Computed values

We ran r²SCAN+D3(BJ) on Ca₂Ba₂IBr₇ in Cm (remark: without LO-TO splitting) and found that its highest zone-center phonon is 205 cm-1.

We ran optB88-vdW on TaMg₂N₃ in C2/m and found that its theoretical band gap is 1.45 eV.

When Zr₃S₅Te in P3m1 (uniaxial strain ∥ [112̄0]: +1.5%) is calculated with rVV10 (remark: without LO-TO splitting), the highest zone-center phonon is 318 cm-1.

We ran r²SCAN on antiperovskite InCo₃N and found that its density of states within about 0.2 eV of the Fermi level is 0.329 states/eV per atom, its spin polarisation near the Fermi level is -50.64 % and its largest spin moment on one atom is 1.127 μB.

We ran PET-OMAD-S+D3(BJ) (machine-learned potential) on ZnCd₂BeS₄ in R3m (uniaxial strain ∥ [112̄0]: -1.2%) and found that its volume is 19.9 Å³/atom.

When AgPtLa₂ in P4/mmm is calculated with r²SCAN, the formation energy is -0.72 eV/atom.

We ran rev-vdW-DF2 on TlHSe in Pm and found that its formation energy is -0.15 eV/atom.

We ran LDA on RbKLi2Se2 in P4mm (+1.5% biaxial strain in the (110) plane) and found that its energy relative to the unstrained cell is 2.027 meV/atom and its mean in-plane stress, positive in tension is 0.889 GPa.